Calculated properties

formula & symmetry & system & theory & result \\
\hline
hexagonal SnN (tin nitride) & #189 & - & PBEsol & N(E) within ~0.2 eV of E$_F$ 0.141 states/eV per atom \\
hexagonal TiTa$_3$N$_4$ (titanium tantalum nitride) & #187 & - & r2SCAN & N(E) within ~0.2 eV of E$_F$ 0.435 states/eV per atom \\
CaZnGa3 & I-4m2 & - & r2SCAN & N(E) within ~0.2 eV of E$_F$ 0.193 states/eV per atom; isotropically averaged Drude plasma energy 5.222 eV; basal-plane Drude plasma energy ħω_p 5.915 eV; c-axis Drude plasma frequency 3.440 eV; ρ × λ (directional average) 18.40 10⁻¹⁶ Ω m²; basal-plane ρλ 14.60 10⁻¹⁶ Ω m² \\
tetragonal BaCuAlSi$_2$ (barium copper aluminum silicide) & #119 & uniaxial [001] strain of +0.8% & r2SCAN & N(E) within ~0.2 eV of E$_F$ 0.211 states/eV per atom; E$_{strained}$ − E$_{unstrained}$ 0.449 meV per atom; applied uniaxial stress (σ > 0 for tension) 0.772 GPa \\
monoclinic Sr-Mg-Zn compound SrMg$_2$Zn$_2$ & #12 & - & LAK & N(E) within ~0.2 eV of E$_F$ 0.592 states/eV per atom \\
PdAu7 & Fm-3m & - & LDA+SOC & N(E) within ~0.2 eV of E$_F$ 0.334 states/eV per atom \\
trigonal In$_2$Ti$_4$CO & #164 & - & WC & N(E) within ~0.2 eV of E$_F$ 0.567 states/eV per atom \\
rhombohedral Al$_4$Sb$_3$As & #166 & - & PBEsol & N(E) within ~0.2 eV of E$_F$ 0.413 states/eV per atom \\